Computed values

[harmonic transition-state theory on rev-vdW-DF2] the reaction cyclo[C(CH2)CCCHCH(O)]* + O* → cyclo[C(CH)CCCHCH(O)]* + OH* on Ir(100) (remark: this method missed its lab check on barriers): log10 of the forward rate constant in s⁻¹ (200 °C, per site at unit coverages) = 1.0, log10 of the forward rate constant in s⁻¹ (300 °C, per site at unit coverages) = 3.0, log10 of the forward rate constant in s⁻¹ (400 °C, per site at unit coverages) = 4.5, log10 of the backward rate constant in s⁻¹ (300 °C, per site at unit coverages) = 5.1
[harmonic transition-state theory on RPBE//rev-vdW-DF2] the reaction Ni(CH2CHCH2)2* → Ni(CH2CHCH2)(CH2CCH2)* + H* on Ni-terminated δ-Ni2Si(100) (axes b < a < c) precovered with 7.6 H per nm², 1.05 nm² cell (remark: the layer rearranges into a higher form than its reference, and a lower one may exist; the barrier may be too low, as DFT didn't follow the whole path; may be too fast, as any rise to the separated fragments isn't counted): log10 of the forward rate constant in s⁻¹ (200 °C) = 2.6, log10 of the forward rate constant in s⁻¹ (300 °C) = 4.4, log10 of the forward rate constant in s⁻¹ (400 °C) = 5.7, log10 of the reaction probability per collision from the gas (300 °C, if the layer doesn't block it) = -8.2
[harmonic transition-state theory on RPBE//rev-vdW-DF2] AlHCl(ads) → AlCl(ads) + H(ads) on Al/Cu-terminated θ-CuAl2(101): log10 of the forward rate constant in s⁻¹ (200 °C) = 10.7, log10 of the forward rate constant in s⁻¹ (300 °C) = 11.2, log10 of the forward rate constant in s⁻¹ (400 °C) = 11.5, log10 of the backward rate constant in s⁻¹ (300 °C, per site at unit coverages) = 8.8
[harmonic transition-state theory on RPBE//rev-vdW-DF2] reaction ZrCpCl3* + SiCl3* → ZrCpCl2* + SiCl4* on Si-terminated ZrSi2(021) (axes c < a < b) (remark: only an estimate, as no saddle converged; further bonds break past the saddle): log10 of the forward rate constant in s⁻¹ (200 °C, per site at unit coverages) = 1.6, log10 of the forward rate constant in s⁻¹ (300 °C, per site at unit coverages) = 3.5, log10 of the forward rate constant in s⁻¹ (400 °C, per site at unit coverages) = 4.8, log10 of the backward rate constant in s⁻¹ (300 °C, per site at unit coverages) = 6.0
[harmonic transition-state theory on rev-vdW-DF2] surface reaction Ta(NH3)I5(ads) → Ta(NH2)(HI)I4(ads) on N-terminated ε-TaN(10-11) (remark: this method missed its lab check on barriers; the path may rise further; only an estimate, as no saddle converged; further bonds break past the saddle): log10 of the forward rate constant in s⁻¹ (200 °C) = 1.1, log10 of the forward rate constant in s⁻¹ (300 °C) = 3.5, log10 of the forward rate constant in s⁻¹ (400 °C) = 5.1
[harmonic transition-state theory on RPBE//rev-vdW-DF2] the reaction MoO2Br2* → MoOBr2* + O* on Mo(321) precovered with 5.4 Si per nm², 1.11 nm² cell (remark: it may split as it lands; may be too fast, as any rise to the separated fragments isn't counted): log10 of the forward rate constant in s⁻¹ (200 °C) = 8.7, log10 of the forward rate constant in s⁻¹ (300 °C) = 9.4, log10 of the forward rate constant in s⁻¹ (400 °C) = 9.9
[harmonic transition-state theory on r2SCAN+rVV10//rev-vdW-DF2] reaction HCOOH* → HCOO* + H* on Ru(0001) precovered with 1.3 COD per nm², 1.59 nm² cell, cod: 1,5-cyclooctadiene (remark: the same calculation in rev-vdW-DF2 missed its lab check on clean surfaces' barriers): log10 of the forward rate constant in s⁻¹ (200 °C) = 12.5, log10 of the forward rate constant in s⁻¹ (300 °C) = 12.6, log10 of the forward rate constant in s⁻¹ (400 °C) = 12.7, log10 of the backward rate constant in s⁻¹ (300 °C, per site at unit coverages) = 0.8
[harmonic transition-state theory on optB88-vdW//rev-vdW-DF2] reaction Ti(CH3)2Cp2* → Ti(CH3)2(Cp)* + (Cp)* on Si/Ti-terminated Ti5Si3(0001) (remark: the same calculation in rev-vdW-DF2 missed its lab check on barriers; the program warned about an electronic state; the path may rise further; only an estimate, as no saddle converged): log10 of the forward rate constant in s⁻¹ (200 °C) = 8.6, log10 of the forward rate constant in s⁻¹ (300 °C) = 9.4, log10 of the forward rate constant in s⁻¹ (400 °C) = 9.9, log10 of the backward rate constant in s⁻¹ (300 °C, per site at unit coverages) = -11.0, log10 of the reaction probability per collision from the gas (300 °C) = 0.0